Calculations on MoNi6Zn [P4/mmm] with PET-OMat-S (machine-learned potential) yield an average volume per atom of 11.6 A^3/atom.
Calculations on Ta3WAs4 [Cc] with PBEsol yield an average volume per atom of 17.1 A^3/atom.
Calculations on Ti3GeC [Cmcm] with SevenNet-l3i5 (machine-learned potential) yield an average volume per atom of 14.0 A^3/atom.
Calculations on ordered Sn0.25Si0.25Ge0.5 [Imm2] with PET-OMAD-S (machine-learned potential) yield an average volume per atom of 24.7 A^3/atom.
Calculations on TaPd5Ag2 [Fmmm] with r2SCAN yield an average volume per atom of 15.7 A^3/atom.
With r2SCAN+D3(BJ)-ATM, we obtain for RuPt [P4/nmm] an average volume per atom of 14.3 A^3/atom.
Calculations on Hf3ZrGaSi [C2] with PET-MAD-S 1.6 (machine-learned potential) yield an average volume per atom of 19.3 A^3/atom.
Calculations on CoNi [P-6m2] with BEEF-vdW yield an average volume per atom of 11.0 A^3/atom.